Simulation summary

| Compound | Symmetry | Theory | Elastic constant C33 [GPa] | Elastic constant C44 [GPa] | Poisson's ratio (Hill average) | Longitudinal speed of sound in a polycrystal [km/s] | Transverse speed of sound in a polycrystal [km/s] | Elastic Debye temperature [K] | measured |
|---|---|---|---|---|---|---|---|---|---|
| wurtzite CdTe | P63mc | r2SCAN meta-GGA | 70.30 | 11.43 | 0.349 | 3.218 | 1.551 | 158.3 | CdTe (F-43m): Debye temperature 162.7 K (single crystal, from elastic constants); CdTe (zincblende, F-43m): Poisson's ratio 0.41, longitudinal speed of sound 3.4 km/s (300 K), transverse speed of sound 1.7 km/s (300 K) |